Within DFT (PBEsol), MgZrN2 in R-3m, No. 166 is found to have a calculated direct gap Eg,dir of 2.034 eV.

Fe substituting for Cr in NbMo2CrN4 in P-6m2 (1 in 4) was studied in DFT (PBEsol) (remark: doubtful: the run may have ended in a false, metastable or unconverged electronic or spin state), where its density of states within about 0.4 eV of the Fermi energy equals 0.567 states/eV per atom, its total magnetization of the cell equals 0.010 μ_B and its maximum spin magnetic moment on a single atom equals 0.003 μ_B.

A neutral interstitial copper atom (Cu_i) in CdZrN2 in R-3m, No. 166 (pure-element reservoirs, 28-atom supercell) was studied in DFT (PBEsol), where its E_form equals 3.34 eV.

Arsenic incorporated on the germanium sublattice (As_Ge) in ordered Ge0.25Si0.75 in R-3, No. 148 (1-in-8 replacement) was studied in TPSS (remark: doubtful: it includes the strain energy of another functional's geometry), where its ΔE_sub equals 0.17 eV.